Computed values

Formula, Functional, "C–H distance in the transition state, breaking bond [Å]", r(H···O) of the newly forming bond in the transition structure [Å], Magnitude of the imaginary frequency at the transition state in the rigid-slab approximation [cm-1], q_Bader(ads) at the TS [e], Zero-point energy correction to the forward activation energy [eV]
*CH₂CH(CH₂)O + *O → *CH₂CH(CH)O + *OH on Ir(100), rev-vdW-DF2, 1.44, 1.23, 1563, -1.21, -0.17